DFT results

crystal  symmetry  case  functional  result
beta-Ga$_{2}$O$_{3}$  -  zinc-lithium pair (Zn$_\text{Ga}$–Li$_\text{Ga}$), 0 charge state, spin-1/2, at Ga sites with 4 and 4 O neighbors at average distances of 1.84 and 1.84 Å respectively, near-C1 symmetry  PBEsol on HSE06 geometries  spin population summed over all Ga atoms -0.01 electrons; spin population summed over all Li atoms 0.00 electrons; spin population summed over all O atoms 1.01 electrons; spin population summed over all Zn atoms 0.01 electrons
wurtzite GaN  P63mc  S on N's site next to a vacancy of Ga, charge -1, spin 1/2, about C1 symmetry  PBEsol on HSE06 geometries  spin population summed over all Ga atoms 0.01 electrons; spin population summed over all N atoms 0.97 electrons; spin population summed over all S atoms 0.01 electrons
InGaZnO$_{4}$  P2/m  vacancy-nitrogen pair (V$_\text{In}$–N$_\text{O}$), Ga and Zn ordered in rows, charge +1, spin 1/2, on the In site with 6 O at a mean 2.19 Å and the O site with 1 Ga and 3 In at a mean 2.15 Å, about C1 symmetry  r2SCAN on HSE06 geometries  spin population summed over all Ga atoms 0.00 electrons; spin population summed over all In atoms 0.02 electrons; spin population summed over all N atoms 0.70 electrons; spin population summed over all O atoms 0.28 electrons; spin population summed over all Zn atoms 0.00 electrons
diamond cubic Si  Fd-3m  Ga on Si's site next to interstitial Ni, charge 0, spin 1/2, about Cs symmetry  DD-PBE0 on HSE06 geometries  spin population summed over all Ga atoms 0.10 electrons; spin population summed over all Ni atoms 0.25 electrons; spin population summed over all Si atoms 0.65 electrons